Relaxed structures from a DFT study of interstitial H near the interface of HfO2 on GaAs(110)

They can include metastable forms and reference structures, such as a clean host or a free molecule. Learned potentials proposed many of the starting structures, and made any amorphous part.

A periodic cell (As48Ga48H5Hf39O78, net moment 1 μB), relaxed in r2SCAN:
218
Lattice="11.3358 0 0 0 12.0234 0 -0.0142 0.5917 27.5038" pbc="T T T"
As 7.037 0.108 0.007
Ga 8.19 2.267 0.1
As 7.908 8.265 0.081
As 1.261 0.128 0.299
As 6.887 4.374 0.292
As 1.319 4.006 0.433
Ga 2.853 2.046 0.452
Ga 8.806 10.501 0.457
Ga 8.648 6.009 0.596
Ga 2.638 10.158 0.573
As 1.274 8.081 0.719
Ga 2.582 6.014 0.802
H 6.606 8.209 1.293
Ga 5.844 0.175 2.223
As 9.8 2.167 2.2
Ga 0.023 0.231 2.401
As 4.303 2.109 2.437
Ga 5.659 4.165 2.432
As 4.265 10.258 2.393
Ga 11.319 4.056 2.469
As 4.25 6.154 2.535
As 9.967 6.118 2.599
Ga 5.535 8.209 2.604
As 9.956 10.251 2.581
Ga 11.249 8.197 2.701
Ga 8.508 2.149 4.313
As 1.413 0.215 4.442
As 7.068 0.164 4.371
As 1.443 4.121 4.439
As 7.069 4.138 4.438
Ga 2.838 10.241 4.427
Ga 2.918 2.148 4.464
Ga 8.453 6.144 4.517
Ga 2.813 6.157 4.524
As 7.083 8.187 4.493
Ga 8.476 10.216 4.517
As 1.451 8.199 4.567
Ga 5.677 0.164 6.392
As 9.904 2.171 6.356
Ga 0.003 4.16 6.419
As 4.241 10.2 6.441
Ga 0.001 0.184 6.466
As 4.266 2.159 6.494
Ga 5.67 4.163 6.462
As 4.265 6.175 6.5
As 9.921 6.173 6.476
Ga 0.001 8.185 6.542
Ga 5.662 8.196 6.489
As 9.929 10.19 6.497
Ga 8.496 2.175 8.372
As 1.445 4.182 8.396
As 7.102 12.175 8.382
Ga 2.831 2.159 8.486
As 7.078 4.175 8.464
Ga 2.855 6.185 8.514
Ga 8.498 6.181 8.474
As 1.435 8.178 8.522
As 7.083 8.197 8.485
Ga 2.823 10.206 8.459
Ga 8.532 10.181 8.513
As 1.396 12.197 8.498
As 9.964 2.198 10.344
Ga 0.051 4.194 10.381
Ga 5.662 12.186 10.356
As 4.228 2.151 10.495
Ga 5.617 4.173 10.454
As 4.25 6.204 10.536
As 9.922 6.17 10.463
Ga 0.043 8.139 10.543
Ga 5.636 8.231 10.469
As 4.189 10.213 10.48
As 9.986 10.156 10.52
Ga 0.011 12.204 10.552
As 7.266 12.183 12.219
Ga 8.485 2.275 12.262
As 1.512 4.167 12.342
As 7.021 4.192 12.445
Ga 8.374 6.213 12.368
As 7.015 8.229 12.467
Ga 8.559 10.122 12.508
Ga 2.728 10.207 12.506
Ga 2.899 2.13 12.595
As 1.447 8.113 12.579
As 1.357 12.23 12.646
Ga 2.959 6.141 12.664
Ga 5.661 12.105 13.943
As 10.005 2.333 14.211
Ga 11.31 4.493 14.157
As 9.664 6.242 14.413
Ga 11.167 8.198 14.423
As 4.146 10.23 14.421
Ga 5.685 4.163 14.531
Ga 5.639 8.249 14.521
As 4.331 2.068 14.578
Ga 11.116 12.224 14.632
As 9.781 10.193 14.687
As 4.29 6.186 14.762
H 8.951 2.388 15.296
O 1.151 5.054 15.429
O 6.482 11.684 15.6
H 6.589 8.48 15.738
O 7.021 4.134 15.952
O 0.399 8.026 16.319
O 0.08 0.724 16.513
Hf 4.368 11.936 16.626
Hf 8.326 5.626 16.733
Hf 1.562 6.262 16.822
O 8.659 7.906 17.211
O 9.069 3.833 17.301
Hf 10.238 9.076 17.336
O 6.526 6.313 17.426
Hf 7.237 11.627 17.385
O 3.08 1.198 17.474
O 5.854 1.208 17.469
O 2.73 10.759 17.482
Hf 10.39 2.342 17.638
Hf 6.924 2.878 17.615
O 3.23 7.501 17.63
O 8.528 1.327 17.678
O 2.887 4.929 17.704
O 5.091 3.795 17.847
O 5.375 10.525 17.789
O 8.985 10.675 17.815
O 0.233 5.546 18.046
Hf 4.633 5.956 18.005
Hf 1.294 12.199 18.061
O 1.08 2.481 18.197
Hf 3.209 3.033 18.378
Hf 3.699 9.304 18.481
O 8.713 5.962 18.741
O 0.068 10.431 18.683
Hf 7.418 7.582 18.925
O 10.809 0.95 19.13
O 10.617 7.951 19.062
O 5.274 7.775 19.231
O 7.255 11.812 19.491
Hf 10.546 5.942 19.642
Hf 9.328 11.707 19.609
O 7.16 3.234 19.651
O 10.419 3.479 19.672
O 2.148 9.076 19.866
O 7.692 9.293 19.866
O 1.932 0.688 19.982
O 4.345 2.152 20.033
O 2.257 3.766 20.046
O 4.921 5.244 19.973
O 4.195 10.381 20.22
Hf 0.722 2.427 20.429
Hf 0.158 9.161 20.382
Hf 6.274 10.488 20.633
O 7.249 6.84 20.826
Hf 8.777 3.405 20.928
O 8.937 1.267 20.979
Hf 5.529 3.466 20.956
O 0.666 6.404 21.043
O 10.127 10.609 21.091
Hf 3.495 0.594 21.234
O 9.404 5.297 21.223
Hf 5.258 6.803 21.262
O 3.287 7.078 21.451
Hf 2.26 5.181 21.557
O 5.43 12.118 21.601
O 10.039 8.053 21.705
Hf 3.119 9.175 21.745
O 5.287 8.835 21.879
O 0.176 1.289 22.075
O 0.897 3.706 22.108
O 7.214 4.348 22.108
O 4.112 4.294 22.237
O 1.134 8.933 22.242
O 7.527 10.848 22.329
O 2.908 1.883 22.575
Hf 8.181 6.273 22.578
O 3.062 11.072 22.57
O 5.943 2.323 22.701
Hf 9.188 9.586 22.755
Hf 9.684 0.912 22.869
O 9.322 3.011 22.861
Hf 0.2 7.264 23.089
O 5.873 6.509 23.181
O 7.732 8.27 23.346
O 1.782 5.903 23.385
Hf 6.269 12.274 23.392
O 10.001 6.049 23.598
Hf 0.978 2.418 23.738
O 10.043 11.152 23.792
Hf 5.791 8.651 23.913
O 3.526 8.838 23.941
O 7.918 1.138 24.042
Hf 4.231 3.047 23.953
Hf 7.584 3.182 23.996
O 10.221 8.603 24.221
O 5.55 10.606 24.304
O 4.611 0.961 24.482
O 7.814 5.321 24.475
O 10.739 1.464 24.599
Hf 3.44 11.379 24.562
O 1.773 12.469 24.664
O 2.451 3.214 24.848
O 4.01 5.057 24.779
O 0.215 4.193 24.864
O 5.917 3.536 25.02
Hf 5.82 5.687 25.189
O 0.871 7.285 25.17
Hf 9.84 5.029 25.332
Hf 2.039 5.255 25.29
O 0.959 9.863 25.311
Hf 0.014 11.682 25.372
O 5.616 7.619 25.563
Hf 2.536 8.539 25.665
O 8.798 3.344 25.788
Hf 10.684 8.591 26.121
O 3.41 10.316 26.321
O 3.084 6.764 26.436
H 6.845 8.784 26.524
O 9.898 6.617 26.581
O 10.156 10.584 26.644
H 3.909 2.629 26.815

A periodic cell (As48Ga48H5Hf39O78, charge -1), relaxed in r2SCAN:
218
Lattice="11.3358 0 0 0 12.0234 0 -0.0142 0.5917 27.5038" pbc="T T T"
Ga 8.157 2.336 0.118
Ga 8.689 10.301 0.219
As 1.317 0.056 0.29
As 6.857 4.491 0.277
Ga 8.342 6.469 0.42
Ga 2.803 2.046 0.462
As 1.214 3.977 0.455
Ga 2.763 10.108 0.576
As 1.389 8.064 0.725
Ga 2.543 5.922 0.901
H 6.807 7.606 1.608
Ga 5.853 0.137 2.181
As 9.75 2.156 2.192
Ga 11.277 0.162 2.319
As 4.292 2.076 2.414
Ga 11.147 4.129 2.423
Ga 5.628 4.154 2.416
As 9.79 6.236 2.429
As 4.4 10.133 2.375
As 9.828 10.182 2.424
As 4.205 6.103 2.622
Ga 5.678 8.038 2.612
Ga 11.222 8.198 2.626
Ga 8.478 2.134 4.31
As 7.052 0.148 4.35
As 1.383 0.15 4.363
Ga 2.835 2.139 4.394
As 1.336 4.13 4.391
As 7.065 4.141 4.415
Ga 2.87 10.188 4.359
Ga 8.437 6.175 4.475
As 1.409 8.191 4.526
Ga 8.454 10.186 4.462
Ga 2.744 6.133 4.554
As 7.048 8.179 4.605
As 9.894 2.143 6.344
Ga 0.002 0.155 6.423
Ga 5.639 0.16 6.355
As 4.211 2.157 6.437
Ga 11.311 4.142 6.412
Ga 5.643 4.153 6.426
As 9.907 6.16 6.444
As 4.204 10.194 6.432
As 4.228 6.163 6.512
Ga 5.618 8.193 6.547
Ga 11.319 8.178 6.515
As 9.909 10.179 6.457
Ga 8.482 2.159 8.354
As 1.424 4.17 8.391
As 7.058 4.161 8.439
Ga 8.481 6.171 8.446
As 7.07 12.171 8.356
Ga 2.819 2.152 8.462
Ga 2.834 6.172 8.519
As 1.416 8.168 8.506
As 7.066 8.188 8.515
Ga 2.799 10.201 8.45
Ga 8.511 10.178 8.48
As 1.377 12.193 8.48
As 9.944 2.193 10.337
Ga 5.649 12.178 10.344
Ga 0.037 4.186 10.379
Ga 5.613 4.166 10.444
As 9.906 6.163 10.447
As 4.217 2.146 10.479
As 4.241 6.196 10.535
Ga 0.029 8.137 10.528
Ga 5.627 8.227 10.492
As 4.174 10.207 10.473
As 9.969 10.154 10.498
Ga -0.002 12.201 10.54
As 7.26 12.178 12.205
Ga 8.477 2.272 12.26
As 1.5 4.164 12.345
As 7.011 4.189 12.447
Ga 8.372 6.208 12.366
As 7.011 8.225 12.487
Ga 8.558 10.119 12.502
Ga 2.724 10.21 12.504
Ga 2.896 2.127 12.588
As 1.44 8.112 12.569
As 1.346 12.23 12.642
Ga 2.954 6.137 12.655
Ga 5.676 12.105 13.947
As 9.993 2.329 14.213
Ga 11.309 4.486 14.172
As 9.661 6.238 14.415
Ga 11.173 8.189 14.427
As 4.149 10.237 14.419
Ga 5.684 4.169 14.546
Ga 5.626 8.244 14.533
As 4.336 2.066 14.57
Ga 11.115 12.227 14.645
As 9.786 10.188 14.684
As 4.269 6.184 14.758
H 8.939 2.386 15.297
O 1.144 5.037 15.455
O 6.513 11.699 15.597
H 6.569 8.466 15.756
O 7.023 4.142 15.967
O 0.412 8.014 16.316
O 0.092 0.729 16.519
Hf 4.381 11.941 16.625
Hf 8.335 5.637 16.756
Hf 1.588 6.254 16.834
O 8.67 7.906 17.23
O 9.079 3.836 17.307
Hf 10.254 9.078 17.339
Hf 7.244 11.624 17.397
O 3.097 1.207 17.472
O 5.872 1.215 17.472
O 6.54 6.316 17.456
O 2.764 10.769 17.494
Hf 6.944 2.884 17.637
O 3.268 7.499 17.646
O 8.543 1.329 17.717
Hf 10.404 2.35 17.671
O 2.913 4.93 17.723
O 5.397 10.524 17.755
O 8.997 10.675 17.829
O 5.115 3.804 17.877
O 0.263 5.548 18.072
Hf 4.659 5.958 18.061
Hf 1.311 12.197 18.065
O 1.094 2.479 18.208
Hf 3.231 3.03 18.394
Hf 3.745 9.306 18.493
O 0.109 10.425 18.653
O 8.739 5.965 18.761
Hf 7.439 7.584 18.968
O 10.828 0.937 19.145
O 10.653 7.955 19.052
O 5.306 7.776 19.272
O 7.257 11.794 19.507
Hf 9.327 11.718 19.627
O 7.189 3.248 19.672
O 10.426 3.458 19.675
Hf 10.573 5.959 19.661
O 2.196 9.092 19.854
O 7.735 9.288 19.914
O 1.96 0.686 19.984
O 4.384 2.164 20.035
O 4.951 5.261 20.013
O 2.28 3.75 20.058
O 4.28 10.344 20.233
Hf 0.738 2.414 20.448
Hf 0.207 9.17 20.365
Hf 6.329 10.48 20.719
O 7.278 6.817 20.853
O 8.931 1.263 21.003
Hf 8.802 3.406 20.958
Hf 5.557 3.475 20.982
O 0.727 6.414 21.025
O 10.159 10.604 21.078
Hf 3.515 0.626 21.251
O 9.455 5.29 21.253
Hf 5.298 6.809 21.338
O 3.329 7.088 21.488
Hf 2.29 5.166 21.562
O 5.447 12.118 21.636
O 10.107 8.045 21.68
Hf 3.175 9.194 21.757
O 5.372 8.843 21.953
O 0.141 1.3 22.088
O 0.872 3.72 22.09
O 7.237 4.353 22.14
O 4.142 4.315 22.246
O 1.183 8.939 22.207
O 7.569 10.861 22.405
O 2.883 1.945 22.527
O 3.026 11.107 22.524
Hf 8.23 6.27 22.614
O 5.922 2.338 22.73
Hf 9.264 9.577 22.757
Hf 9.649 0.905 22.914
O 9.322 3.011 22.893
Hf 0.283 7.27 23.059
O 5.935 6.549 23.258
O 7.824 8.245 23.31
O 1.779 5.839 23.38
Hf 6.219 12.308 23.453
O 10.041 6.102 23.648
Hf 0.927 2.437 23.741
O 10.082 11.155 23.801
O 3.522 8.951 23.885
Hf 4.204 3.025 23.956
Hf 5.92 8.709 23.998
O 7.893 1.166 24.085
Hf 7.605 3.217 24.052
O 10.409 8.643 24.17
O 5.475 10.63 24.281
O 4.513 0.933 24.458
O 7.824 5.364 24.52
O 10.723 1.46 24.631
Hf 3.328 11.265 24.561
O 1.769 12.536 24.593
O 3.974 5.042 24.744
O 2.411 3.21 24.84
O 0.166 4.234 24.904
O 5.896 3.589 25.017
O 1.118 7.348 25.135
Hf 5.739 5.7 25.217
Hf 2.015 5.223 25.318
O 1.257 9.978 25.279
Hf 9.822 5.133 25.407
Hf 0.091 11.667 25.357
O 5.102 7.648 25.487
Hf 2.941 8.391 25.72
O 8.799 3.402 25.819
Hf 10.993 8.587 26.059
O 3.6 10.235 26.376
O 9.932 6.834 26.528
O 3.1 6.552 26.578
As 7.505 9.04 26.617
O 10.283 10.45 26.6
H 3.839 2.728 26.807
H 6.193 9.24 27.314
As 7.021 0.749 27.47

A periodic cell (As48Ga48H5Hf39O78, charge -1), relaxed in r2SCAN:
218
Lattice="11.3358 0 0 0 12.0234 0 -0.0142 0.5917 27.5038" pbc="T T T"
As 7.053 0.123 0.004
Ga 8.202 2.278 0.134
As 1.244 0.141 0.284
As 6.902 4.388 0.292
Ga 2.849 2.061 0.429
As 1.298 4.019 0.416
Ga 8.712 10.39 0.506
Ga 8.507 6.198 0.618
As 7.366 8.355 0.608
Ga 2.634 10.18 0.575
As 1.285 8.09 0.719
Ga 2.587 6.012 0.809
Ga 5.837 0.188 2.205
As 9.809 2.181 2.21
Ga 0.03 0.249 2.399
As 4.297 2.132 2.424
Ga 5.651 4.197 2.419
Ga 5.618 8.254 2.381
As 4.26 10.271 2.378
Ga 11.305 4.086 2.461
As 9.968 6.124 2.54
As 4.271 6.205 2.509
As 9.994 10.287 2.559
H 8.307 8.193 2.689
Ga 11.227 8.205 2.704
As 7.315 8.199 4.144
Ga 8.493 2.162 4.313
As 1.424 0.234 4.437
As 7.061 0.179 4.368
As 7.061 4.149 4.437
As 1.455 4.152 4.422
Ga 2.85 10.258 4.438
Ga 2.918 2.171 4.46
Ga 8.514 6.107 4.506
Ga 2.843 6.183 4.524
Ga 8.536 10.28 4.514
As 1.457 8.213 4.554
Ga 5.801 8.207 6.254
Ga 5.655 0.16 6.385
As 9.91 2.187 6.351
Ga 0.022 4.172 6.414
As 4.26 10.179 6.435
Ga 0.012 0.203 6.466
As 4.27 2.174 6.491
Ga 5.651 4.192 6.458
As 4.288 6.221 6.495
As 9.933 6.174 6.492
Ga 0.006 8.197 6.529
As 9.942 10.213 6.52
Ga 8.493 2.187 8.363
As 1.451 4.189 8.401
As 7.062 8.21 8.434
Ga 2.835 10.218 8.432
As 7.105 12.182 8.371
As 1.402 0.186 8.502
Ga 2.835 2.169 8.482
As 7.082 4.191 8.456
Ga 2.866 6.195 8.486
Ga 8.488 6.214 8.478
As 1.441 8.188 8.514
Ga 8.522 10.172 8.521
As 9.957 2.207 10.346
Ga 5.667 12.188 10.344
Ga 0.048 4.201 10.376
Ga 5.624 4.184 10.444
Ga 5.66 8.238 10.44
As 4.238 2.158 10.493
As 4.259 6.215 10.524
As 9.922 6.18 10.466
Ga 0.049 8.147 10.532
As 4.196 10.214 10.466
As 9.988 10.163 10.524
Ga 0.009 12.214 10.546
As 7.267 12.183 12.218
Ga 8.482 2.279 12.263
As 1.515 4.174 12.341
As 7.021 4.199 12.448
Ga 8.38 6.22 12.372
As 7.013 8.233 12.472
Ga 8.564 10.121 12.509
Ga 2.74 10.213 12.49
Ga 2.905 2.135 12.588
Ga 2.971 6.147 12.649
As 1.454 8.117 12.575
As 1.363 12.234 12.643
Ga 5.664 12.106 13.941
As 10.009 2.33 14.214
Ga 11.318 4.489 14.16
As 9.669 6.239 14.422
Ga 11.179 8.193 14.423
As 4.144 10.234 14.42
Ga 5.687 4.166 14.533
Ga 5.64 8.251 14.525
As 4.334 2.069 14.58
Ga 11.129 12.223 14.63
As 9.794 10.19 14.693
As 4.287 6.186 14.766
H 8.962 2.38 15.307
O 1.15 5.036 15.448
O 6.491 11.689 15.6
H 6.576 8.483 15.755
O 7.023 4.132 15.962
O 0.406 8.016 16.325
O 0.082 0.724 16.521
Hf 4.367 11.937 16.62
Hf 8.329 5.621 16.741
Hf 1.565 6.254 16.831
O 8.661 7.903 17.221
O 9.069 3.828 17.312
Hf 10.242 9.074 17.333
O 6.53 6.309 17.437
Hf 7.232 11.62 17.389
O 3.082 1.197 17.48
O 5.856 1.205 17.473
O 2.733 10.759 17.486
Hf 10.392 2.337 17.648
Hf 6.925 2.876 17.625
O 3.236 7.497 17.64
O 8.53 1.319 17.698
O 2.89 4.926 17.722
O 5.375 10.52 17.776
O 8.98 10.667 17.822
O 5.094 3.791 17.855
Hf 4.638 5.953 18.018
O 0.237 5.542 18.061
Hf 1.296 12.196 18.066
O 1.082 2.476 18.209
Hf 3.213 3.028 18.39
Hf 3.708 9.303 18.484
O 0.073 10.426 18.677
O 8.716 5.959 18.75
Hf 7.422 7.58 18.936
O 10.811 0.942 19.138
O 10.628 7.948 19.061
O 5.282 7.772 19.238
O 7.245 11.8 19.497
Hf 9.321 11.706 19.611
O 7.159 3.232 19.662
O 10.419 3.471 19.681
Hf 10.547 5.943 19.652
O 2.155 9.078 19.868
O 7.7 9.286 19.89
O 1.933 0.679 19.991
O 4.35 2.147 20.043
O 4.924 5.239 19.986
O 2.26 3.753 20.06
O 4.211 10.367 20.224
Hf 0.721 2.418 20.442
Hf 0.165 9.161 20.379
Hf 6.282 10.483 20.661
O 7.254 6.832 20.836
Hf 8.778 3.401 20.939
O 8.927 1.258 20.978
Hf 5.533 3.458 20.977
O 0.674 6.395 21.045
O 10.132 10.609 21.09
Hf 3.492 0.596 21.248
O 9.409 5.292 21.237
Hf 5.264 6.799 21.277
O 3.291 7.07 21.454
Hf 2.264 5.171 21.565
O 5.424 12.105 21.623
O 10.045 8.044 21.691
Hf 3.127 9.168 21.75
O 5.294 8.828 21.893
O 0.161 1.285 22.086
O 0.884 3.704 22.113
O 7.22 4.34 22.125
O 4.11 4.288 22.249
O 1.141 8.922 22.237
O 7.538 10.859 22.346
O 2.891 1.88 22.579
Hf 8.178 6.266 22.593
O 3.049 11.065 22.567
O 5.929 2.316 22.711
Hf 9.197 9.576 22.752
Hf 9.666 0.892 22.87
O 9.324 2.992 22.86
Hf 0.204 7.253 23.08
O 5.881 6.502 23.189
O 1.781 5.89 23.386
O 7.742 8.27 23.359
Hf 6.255 12.274 23.418
O 9.994 6.055 23.623
Hf 0.939 2.424 23.752
O 10.035 11.143 23.8
Hf 5.796 8.644 23.938
O 3.527 8.83 23.947
Hf 4.223 3.041 23.969
Hf 7.606 3.182 24.027
O 7.912 1.136 24.054
O 10.261 8.605 24.189
O 5.533 10.602 24.305
O 4.582 0.955 24.49
O 7.814 5.326 24.492
O 10.708 1.451 24.614
Hf 3.404 11.378 24.564
O 1.723 12.456 24.658
O 2.424 3.214 24.838
O 4.009 5.038 24.797
O 0.182 4.218 24.884
O 5.921 3.521 25.021
Hf 5.821 5.673 25.222
O 0.891 7.284 25.167
Hf 2.034 5.253 25.3
O 0.975 9.882 25.321
Hf 9.821 5.085 25.387
Hf 11.311 11.675 25.404
O 5.625 7.602 25.57
Hf 2.559 8.538 25.69
O 8.813 3.37 25.792
Hf 10.736 8.586 26.101
O 3.42 10.324 26.32
O 3.098 6.757 26.435
O 9.763 6.782 26.553
O 10.037 10.451 26.597
H 3.902 2.642 26.787
H 6.591 9.046 26.804

A periodic cell (As48Ga48H5Hf39O78, charge -1), relaxed in r2SCAN:
218
Lattice="11.3358 0 0 0 12.0234 0 -0.0142 0.5917 27.5038" pbc="T T T"
Ga 8.197 2.256 0.109
As 1.228 0.129 0.333
As 6.873 4.333 0.294
As 1.31 4.037 0.439
Ga 8.664 10.391 0.426
Ga 2.821 2.053 0.454
Ga 8.512 6.078 0.612
Ga 2.611 10.162 0.596
As 1.261 8.075 0.75
As 7.356 8.246 0.7
Ga 2.605 6.032 0.793
H 8.184 8.328 1.968
Ga 5.823 0.178 2.212
As 9.8 2.176 2.214
Ga 0.002 0.237 2.429
As 4.28 2.111 2.441
Ga 5.652 4.158 2.424
As 4.269 10.244 2.387
Ga 11.312 4.075 2.477
As 4.271 6.168 2.52
Ga 5.598 8.209 2.482
As 9.931 10.274 2.541
As 9.945 6.11 2.572
Ga 11.212 8.203 2.705
Ga 8.495 2.154 4.315
As 7.057 0.165 4.366
As 1.45 4.134 4.438
As 7.057 4.143 4.44
Ga 2.842 10.231 4.424
As 1.414 0.208 4.452
Ga 2.908 2.15 4.47
Ga 2.821 6.177 4.506
Ga 8.441 6.157 4.498
As 7.042 8.19 4.488
Ga 8.466 10.208 4.493
As 1.433 8.203 4.566
Ga 5.671 0.165 6.391
As 9.903 2.174 6.355
Ga 0 4.169 6.412
As 4.232 10.201 6.45
Ga 11.331 0.181 6.468
As 4.259 2.161 6.5
Ga 5.661 4.167 6.462
As 4.254 6.18 6.499
As 9.908 6.179 6.468
Ga 5.655 8.199 6.493
Ga 11.328 8.189 6.544
As 9.915 10.191 6.487
Ga 8.493 2.178 8.371
As 1.433 4.184 8.398
As 7.095 12.179 8.386
Ga 2.823 2.161 8.491
As 7.072 4.177 8.466
Ga 2.845 6.187 8.508
Ga 8.492 6.184 8.472
As 1.424 8.181 8.528
As 7.077 8.2 8.488
Ga 2.815 10.209 8.466
Ga 8.526 10.184 8.51
As 1.385 12.2 8.507
As 9.951 2.2 10.35
Ga 0.042 4.195 10.385
Ga 5.659 12.188 10.368
As 4.222 2.153 10.502
Ga 5.615 4.175 10.46
As 4.246 6.206 10.526
As 9.912 6.172 10.466
Ga 0.033 8.144 10.55
Ga 5.633 8.234 10.473
As 4.183 10.215 10.488
As 9.974 10.161 10.523
Ga 0.003 12.207 10.564
As 7.255 12.185 12.239
Ga 8.476 2.278 12.272
As 1.506 4.17 12.343
Ga 8.369 6.215 12.376
As 7.009 4.196 12.46
As 7.009 8.233 12.474
Ga 8.558 10.125 12.521
Ga 2.722 10.21 12.517
Ga 2.897 2.135 12.607
As 1.438 8.116 12.582
Ga 2.955 6.146 12.65
As 1.351 12.234 12.658
Ga 5.653 12.109 13.974
As 10.003 2.331 14.213
Ga 11.308 4.49 14.164
As 9.661 6.24 14.418
Ga 11.168 8.193 14.441
As 4.137 10.231 14.434
Ga 5.622 8.244 14.525
As 4.32 2.074 14.597
Ga 5.665 4.173 14.552
As 9.781 10.189 14.696
Ga 11.115 12.222 14.655
As 4.256 6.195 14.751
H 8.949 2.401 15.295
O 1.147 5.045 15.436
O 6.465 11.671 15.63
H 6.581 8.452 15.739
O 7.004 4.137 15.966
O 0.409 8.017 16.327
O 0.093 0.713 16.524
Hf 8.323 5.628 16.746
Hf 4.376 11.908 16.665
Hf 1.592 6.25 16.827
O 8.668 7.897 17.217
O 9.073 3.829 17.293
Hf 10.25 9.058 17.37
Hf 7.252 11.634 17.415
O 3.094 1.184 17.498
O 5.856 1.211 17.49
O 6.519 6.299 17.467
O 2.731 10.744 17.521
Hf 6.929 2.877 17.632
O 8.531 1.328 17.675
Hf 10.398 2.344 17.668
O 2.915 4.912 17.696
O 3.237 7.482 17.684
O 5.378 10.528 17.83
O 8.989 10.656 17.818
O 5.109 3.805 17.909
O 0.278 5.529 18.062
Hf 4.641 5.949 18.096
Hf 1.298 12.195 18.085
O 1.094 2.467 18.206
Hf 3.221 3.022 18.402
Hf 3.692 9.289 18.55
O 8.764 5.96 18.722
O 0.041 10.441 18.734
Hf 7.429 7.564 18.955
O 10.818 0.931 19.14
O 10.657 7.951 19.076
O 5.29 7.803 19.272
O 7.288 11.781 19.504
Hf 10.585 5.949 19.643
Hf 9.365 11.66 19.632
O 7.165 3.223 19.664
O 10.426 3.428 19.653
O 2.155 9.078 19.919
O 7.715 9.259 19.909
O 1.945 0.696 20
O 4.352 2.167 20.058
O 2.261 3.769 20.055
O 4.864 5.272 20.053
O 4.213 10.351 20.272
Hf 0.166 9.162 20.45
Hf 0.739 2.424 20.455
Hf 6.285 10.469 20.662
O 7.24 6.683 20.762
Hf 8.792 3.342 20.921
O 8.951 1.23 20.987
Hf 5.529 3.485 20.987
O 0.706 6.39 21.047
O 9.459 5.231 21.194
O 10.127 10.615 21.164
Hf 3.499 0.607 21.268
Hf 5.298 6.874 21.347
O 3.317 7.09 21.506
Hf 2.304 5.181 21.572
O 5.434 12.12 21.605
O 10.122 8.065 21.702
Hf 3.15 9.184 21.836
O 5.345 8.864 21.981
O 0.181 1.292 22.097
O 0.913 3.709 22.123
O 7.24 4.279 22.113
O 4.112 4.267 22.287
O 1.163 8.928 22.289
O 7.5 10.832 22.336
Hf 8.225 6.151 22.541
O 2.893 1.887 22.603
O 3.021 11.107 22.573
O 5.929 2.313 22.731
Hf 9.16 9.571 22.836
Hf 9.696 0.882 22.887
O 9.333 2.98 22.863
O 7.815 8.077 23.011
Hf 0.218 7.251 23.087
O 5.907 6.475 23.218
O 1.803 5.895 23.399
Hf 6.25 12.273 23.412
O 10.033 6.007 23.598
Hf 0.969 2.425 23.763
O 10.082 11.152 23.838
Hf 4.242 3.043 23.999
Hf 7.604 3.156 24.022
Hf 6.172 8.775 24.001
O 3.438 8.922 23.992
O 7.922 1.117 24.056
O 10.246 8.55 24.218
O 5.435 10.648 24.273
O 4.582 0.973 24.509
O 7.852 5.289 24.478
O 10.722 1.471 24.628
H 7.788 9.721 24.61
Hf 3.424 11.36 24.573
O 1.718 12.449 24.695
O 4.027 5.066 24.825
O 2.444 3.227 24.867
O 0.21 4.213 24.906
O 5.942 3.555 25.032
Hf 5.848 5.731 25.179
O 0.882 7.264 25.209
Hf 2.056 5.271 25.302
Hf 9.836 5.066 25.371
O 0.916 9.87 25.381
Hf 11.309 11.693 25.423
O 5.926 7.674 25.59
Hf 2.532 8.564 25.691
O 8.83 3.352 25.814
Hf 10.703 8.583 26.114
O 3.153 6.803 26.446
O 3.382 10.339 26.364
O 9.745 6.744 26.576
O 10.007 10.449 26.637
H 3.885 2.615 26.827
As 6.991 0.709 27.5
